Computed values

Sr$_{2}$ZnNAs (space group P2$_{1}$/m) by PBEsol+D3(BJ) (remark: doubtful: it includes the strain energy of another functional's geometry) → formation energy -0.91 eV per atom